First-principles data

With RPBE, we obtain for interstitial N at the coincidence interface of Si-terminated CoSi2(111) with N-terminated wurtzite AlN(000-1) (1 solute per 1.10 nm², 9:13 surface unit cell match, twist angle 13.9°, AlN strain 0.7% and 0.7%) (remark: not checked against measurements; an idealized interface, with no sites tried inside the AlN) a segregation energy from its most stable form, which pushes one Co off its site into an interstice, in bulk CoSi2 (negative if bound) (most stable site) of -2.29 eV.
Calculations on interstitial C at the Σ5 (310)[001] symmetric tilt grain boundary in fluorite CoSi2 (solute concentration at the boundary of 1 atom/0.89 nm²) with r2SCAN (remark: not checked against measurements; it's nearly two separate defects in one place) yield a segregation energy from its most stable form, which pushes one Co off its site into an interstice, in bulk CoSi2 (negative if bound) (most stable site) of -1.33 eV.
With RPBE, we obtain for the N interstitial at the CoSi2(111)/3C-SiC(111) coincidence interface with both sides Si-terminated (1 solute per 1.10 nm², 9:13 surface unit cell match, twist angle 13.9°, SiC strain 1.5% and 1.5%) (remark: not checked against measurements; an idealized interface, with no sites tried inside the SiC) a segregation energy from its most stable form, which pushes one Co off its site into an interstice, in bulk CoSi2 (negative if bound) (most stable site) of -1.82 eV.
Calculations on interstitial B at the coincidence interface of Si-terminated CoSi2(111) with β-Si3N4(0001) (1 solute per 0.49 nm², 4:1 surface unit cell match, twist angle 0°, Si3N4 strain -1.2% and -1.2%) with PBEsol (remark: not checked against measurements; an idealized interface, with no sites tried inside the Si3N4; it's nearly two separate defects in one place; depends on the coverage, as the cell is narrow) yield a segregation energy from its most stable form, which pushes one Co off its site into an interstice, in bulk CoSi2 (negative if bound) (most stable site) of 0.02 eV.